{"compound": "beta-gallium sesquioxide", "space_group": "C2/m", "system": "(F_O–Ti_Ga) defect complex, charge state +1, S = 1/2, at the O site coordinated by 3 Ga (mean bond length 1.91 Å) and the Ga site coordinated by 6 O (mean bond length 2.00 Å), approximately C1 symmetry", "method": "r2SCAN on HSE06 geometries", "net spin on all the F atoms [electrons]": 0.02, "net spin on all the Ga atoms [electrons]": 0.02, "net spin on all the O atoms [electrons]": 0.06, "net spin on all the Ti atoms [electrons]": 0.90}
{"compound": "HfSiO4", "space_group": "I41/amd", "system": "F on O's site next to Ti on Hf's site, charge -1, spin 1, about Cs symmetry", "method": "PBEsol on HSE06 geometries", "net spin on all the F atoms [electrons]": 0.04, "net spin on all the Hf atoms [electrons]": 0.10, "net spin on all the O atoms [electrons]": 0.23, "net spin on all the Si atoms [electrons]": 0.03, "net spin on all the Ti atoms [electrons]": 1.60}
{"compound": "wurtzite GaN", "space_group": "P63mc", "system": "Sc on Ga's site next to interstitial F, charge 0, spin 1/2, about Cs symmetry", "method": "PBEsol on HSE06 geometries", "remark": "this charge is never the stable one", "net spin on all the F atoms [electrons]": 0.09, "net spin on all the Ga atoms [electrons]": 0.01, "net spin on all the N atoms [electrons]": 0.91, "net spin on all the Sc atoms [electrons]": 0.00}
{"compound": "anatase titanium(IV) oxide", "system": "(F_O–Y_Ti) defect complex, +1 charge state, S = 1/2, near-C2v symmetry", "method": "PBEsol on HSE06 geometries", "remark": "a lower, rearranged state exists", "net spin on all the F atoms [electrons]": 0.00, "net spin on all the O atoms [electrons]": 1.05, "net spin on all the Ti atoms [electrons]": -0.05, "net spin on all the Y atoms [electrons]": 0.00}